Simulation summary

compound & case & functional & mean length of its O-W bonds to the surface (before the kick) [Å] & net Bader charge of the kicked oxygen atom prior to recoil [e] & mean Bader charge on the bonded W neighbors before the kick [e] \\
\hline
clean W(110) surface after addition of 3.5 O/nm² & recoil ejection of O from the surface, outermost surface O, 3-fold coordinated to W, kicked straight out along the normal, lateral cell area 0.85 nm², 0 K & r2SCAN meta-GGA & 2.07 & -1.08 & 0.27 \\